Calculated properties

1. Ga4PN3 in No. 215: PBEsol+D3(BJ) (remark: doubtful: it includes the strain energy of another functional's geometry) energy of mixing ΔE_mix (reference states: GaN and GaP, both in space group F-43m) 205.2 meV per atom